DFT results

HSE run on YCoSn2 (space group Cmcm) finished: atomic volume = 20 Å³ per atom
r²SCAN run on rhombohedral V2RhC (space group R-3m, #166) finished: E_f = -0.6 eV per atom
HSE12 run on tetragonal TaNbZn (space group P4/nmm, #129) finished: calculated E_g = 0.0 eV
HISS run on BaCo2Cu (space group Cm) finished: calculated E_g = 0.0 eV